Calculated properties

Compound  Symmetry  Case  Method  Mean radial displacement of the defect's first coordination shell (positive outward) [Å]  max. displacement of host atoms [Å]
CdHg3Zn4Te8  Pmm2  neutral Te vacancy (next to 4 Zn), 32-atom cell  r²SCAN  -0.078  1.617
tetragonal strontium zirconium titanium oxide (Sr2ZrTiO6)  I4/m  neutral missing O atom (v_O) (4-fold site), 30 atoms per supercell  r²SCAN  0.054  0.117